Computed values

HfO₂(1̄11) (monoclinic, hydroxylated, 2.3 terminal OH nm⁻² + 2.3 bridging OH nm⁻²), surface Hf atom (bonded to 5 O, and to O of the adsorbate; 1.5 Å below the adsorbate-free surface's top heavy atom) beside intact adsorbed HCHO, adsorption density 0.76 nm⁻² by r²SCAN ΔSCF on r²SCAN+rVV10 geometries (remark: its lab check passed, but had no case like this; a bond of the surface opens; less sure for a transition metal in a compound) → Hf 4f7/2 binding energy shift relative to the substrate peak -0.11 eV, initial-state part of BE(Hf 4f7/2) − BE(substrate Hf 4f7/2) -0.35 eV, final-state term of ΔEB(Hf 4f7/2) relative to the substrate peak 0.24 eV